| formula | system | functional | magnetization integrated over the atomic spheres of the OH at 62.1 fs [μB] |
|---|---|---|---|
| monoclinic ZrO2(001) after hydroxylation, with 7.5 bridging OH per nm² | recoil ejection of OH from the surface, 7.275 eV of recoil energy imparted along the outward normal to the entire OH moiety, attached via 2 O–Zr bonds with its O lying 0.48 Å beneath the topmost atom, 1.07 nm² simulation cell, 0 K, single run | r2SCAN molecular dynamics | 0.34 |